First-principles data

| compound | space group | functional | phonon-limited resistivity at 77 K from the Ziman formula (r2SCAN, including any spin-orbit correction) [μΩ cm] |
|---|---|---|---|
| Hf3BeN | Cmcm | the Boltzmann equation for a metal (r2SCAN, scaled by Ziman's formula, with PBEsol's spin-orbit correction) | 8.75 |
| Pt2InBi | P-6m2 | the Boltzmann equation for a metal (r2SCAN, scaled by Ziman's formula, with PBEsol's spin-orbit correction) | 3.42 |
| W2CoB2 | Immm | the Boltzmann equation for a metal (r2SCAN, scaled by Ziman's formula, with PBEsol's spin-orbit correction) | 2.01 |
| CaCu2Au4 | I4/mmm | the Boltzmann equation for a metal (r2SCAN, scaled by Ziman's formula, with PBEsol's spin-orbit correction) | 2.76 |